Computed values

clean W(110) surface, reaction Hf(NMe2)4 → C8H23HfN4* + H* (by C-H scission; Hf(NMe2)4 = tetrakis(dimethylamido)hafnium) at a full inhibitor layer of 2,2,6,6-tetramethyl-3,5-heptanedione (enol) (bound by Hthd → C11H19O2* + ½ H2; 1.3 per nm²), slab cell with a surface area of 1.48 nm²; r2SCAN+rVV10; Bader charge of the reacting W atom at the transition state: 0.15 e; Bader charge of the reacting C atom at the transition state: 0.47 e; Bader charge of the reacting H atom at the transition state: -0.33 e